DFT results

When CaMnO4Sn (space group Imma) is calculated with r2SCAN+U, the Sn rms displacement from equilibrium along a, ⟨u_a²⟩^(1/2), at 298 K is 0.064 angstrom, the rms displacement of Sn along the b axis at 298 K is 0.075 angstrom, the 298 K rms displacement ⟨u_c²⟩^(1/2) of tin atoms is 0.070 angstrom, the O rms displacement from equilibrium along a, ⟨u_a²⟩^(1/2), at 298 K is 0.085 angstrom, the rms displacement of O along the b axis at 298 K is 0.093 angstrom and the 298 K rms displacement ⟨u_c²⟩^(1/2) of oxygen atoms is 0.088 angstrom.